Calculated properties

crystal & case & method & remark & substitution energy with bulk Sn and bulk Ta as reference states [eV] \\
\hline
substitutional Sn on the Ta site in amorphous Ru$_{37}$Ta$_{37}$N$_{26}$ & average over sites & RPBE on r2SCAN geometries & not checked against measurements; a learned potential made the glass; only 2 sites gave a value & 2.56 \\